- δ′-niobium(III) nitride, Ta_{Nb}, 1 in 18: LAK mean density of states in a window of roughly ±0.4 eV centred on E_F 0.168 states/eV per atom
- rock salt yttrium monoantimonide (Fm-3m, #225), neutral Sb_{i}, 32-atom cell: PBE mean density of states in a window of roughly ±0.4 eV centred on E_F 0.317 states/eV per atom
- HfZrCSe (R3m), under -2.4% of biaxial strain in the (0001) plane: SCAN mean density of states in a window of roughly ±0.4 eV centred on E_F 0.285 states/eV per atom
- L10 NiCu, neutral Ni_{Cu}, 32-atom cell: r2SCAN (remark: doubtful) mean density of states in a window of roughly ±0.4 eV centred on E_F 0.950 states/eV per atom, spin polarization near the Fermi level -54.72 %
- monoclinic Ag1 Au1 Cu2 Pd2 Sn2 (Pm, #6): WC mean density of states in a window of roughly ±0.4 eV centred on E_F 0.352 states/eV per atom, alloy formation enthalpy from the Pm parent compounds Pd3AgCu2Sn2 and Au3AgCu2Sn2 5.794 meV atom⁻¹
- inverse Heusler Mn2CoSi, neutral V_{Co}, 32-atom cell: PBE (remark: doubtful) mean density of states in a window of roughly ±0.4 eV centred on E_F 0.625 states/eV per atom, total magnetization of the cell 21 μB, max. atomic spin moment m_s 2.601 μB
- trigonal Al2 Ni1 (P-3m1, #164), neutral H_{i}, 27-atom cell: r2SCAN mean density of states in a window of roughly ±0.4 eV centred on E_F 0.377 states/eV per atom
- PtTe2 (P-3m1), neutral Pt interstitial, 27-atom cell: PW91 mean density of states in a window of roughly ±0.4 eV centred on E_F 0.434 states/eV per atom
- hexagonal Ag1 Au2 Sn1 (P-6m2, #187), Pb_{Sn}, 1 in 8: PBE mean density of states in a window of roughly ±0.4 eV centred on E_F 0.439 states/eV per atom
- orthorhombic Ge1 Mo1 Si1 (Cmcm, #63): PBE mean density of states in a window of roughly ±0.4 eV centred on E_F 0.194 states/eV per atom
- γ-nickel, Au_{Ni}, 1 in 27: PBE mean density of states in a window of roughly ±0.4 eV centred on E_F 1.474 states/eV per atom, spin polarization near the Fermi level -67.89 %, total magnetization of the cell 16.54 μB, max. atomic spin moment m_s 0.660 μB
- Hf6NiSb2 (P-62m), Bi substituting for Sb, 25% Bi: PBE mean density of states in a window of roughly ±0.4 eV centred on E_F 0.617 states/eV per atom
- ZrPtSi2 (Pmn21), As substituting for Si (next to 4 Pt, 3 Si and 3 Zr), 12.5% As: LDA mean density of states in a window of roughly ±0.4 eV centred on E_F 0.357 states/eV per atom
- monoclinic ordered PdGe0.25Si0.75 (Pm, #6), Sb_{Si} (site 2 of 3), under -3% of biaxial strain in the (010) plane (on the ordered crystal's own axes), 8.33% Sb: revPBE mean density of states in a window of roughly ±0.4 eV centred on E_F 0.282 states/eV per atom
- tetragonal Co6 Nb1 Ti1 (P4/mmm, #123): PBE mean density of states in a window of roughly ±0.4 eV centred on E_F 1.051 states/eV per atom, spin polarization near the Fermi level -54.50 %, max. atomic spin moment m_s 1.064 μB
- hexagonal Pb1 S2 Ta1 (P63/mmc, #194), neutral Ta_{Pb}, 32-atom cell: PBEsol mean density of states in a window of roughly ±0.4 eV centred on E_F 0.442 states/eV per atom
- cubic Co3 Fe1 Ti4 (Im-3m, #229): r2SCAN mean density of states in a window of roughly ±0.4 eV centred on E_F 0.536 states/eV per atom, spin polarization near the Fermi level 56.66 %, max. atomic spin moment m_s 1.506 μB
- hexagonal Mo1 S4 V1 (P-6m2, #187), Sb_{Mo}, 1 in 4: vdW-DF mean density of states in a window of roughly ±0.4 eV centred on E_F 0.421 states/eV per atom, spin polarization near the Fermi level -17.82 %, total magnetization of the cell 2.824 μB, max. atomic spin moment m_s 0.711 μB
- trigonal Ag2 Al3 Cu1 (P3m1, #156): LDA mean density of states in a window of roughly ±0.4 eV centred on E_F 0.316 states/eV per atom
- triclinic Mo1 Se2 Ta1 Te2 (P1, #1), Cl_{Se} (site 3 of 4), 1 in 8: PBE (remark: doubtful) mean density of states in a window of roughly ±0.4 eV centred on E_F 0.424 states/eV per atom
- Au2ZnSnTe4 (I-42m): PBEsol mean density of states in a window of roughly ±0.4 eV centred on E_F 0.253 states/eV per atom
- orthorhombic Mo2 Si8 Ta1 W1 (Pmmm, #47), In_{Si} (next to 4 Mo, 5 Si and 1 Ta), 6.25% In: LDA mean density of states in a window of roughly ±0.4 eV centred on E_F 0.262 states/eV per atom
- rhombohedral C1 P1 Ti1 W1 (R3m, #160), O_{P}, 1 in 7: PBEsol mean density of states in a window of roughly ±0.4 eV centred on E_F 0.459 states/eV per atom
- orthorhombic Al3 As1 N2 (Imm2, #44), neutral As_{Al} (4-fold site), 30-atom cell: PBE mean density of states in a window of roughly ±0.4 eV centred on E_F 0.111 states/eV per atom
- rhombohedral Co3 In2 S2 (R-3m, #166): r2SCAN (remark: doubtful) mean density of states in a window of roughly ±0.4 eV centred on E_F 0.616 states/eV per atom
- alpha-elemental iron, Mn_{Fe}, 1 in 32: LAK mean density of states in a window of roughly ±0.4 eV centred on E_F 0.592 states/eV per atom, spin polarization near the Fermi level -58.89 %, total magnetization of the cell 83.78 μB, max. atomic spin moment m_s 3.133 μB
- orthorhombic TiSi (titanium monosilicide) (Cmmm, #65), neutral Si_{Ti}, 32-atom cell: LDA mean density of states in a window of roughly ±0.4 eV centred on E_F 0.623 states/eV per atom
- HfOs (R-3m), under +2% of biaxial strain in the (111) plane: AM05 mean density of states in a window of roughly ±0.4 eV centred on E_F 0.161 states/eV per atom
- trigonal Hf1 Ta1 Te4 (P-3m1, #164): r2SCAN+rVV10 mean density of states in a window of roughly ±0.4 eV centred on E_F 0.411 states/eV per atom
- cubic As4 Sc3 Th1 (Pm-3m, #221), Sr_{Th}, 1 in 4: PBEsol mean density of states in a window of roughly ±0.4 eV centred on E_F 0.218 states/eV per atom
- monoclinic C4 Ta3 Zr1 (P21/m, #11), neutral V_{C} (next to 3 Ta and 3 Zr), 32-atom cell: PBE mean density of states in a window of roughly ±0.4 eV centred on E_F 0.323 states/eV per atom
- NiAs-type nickel bismuthide: LDA mean density of states in a window of roughly ±0.4 eV centred on E_F 0.645 states/eV per atom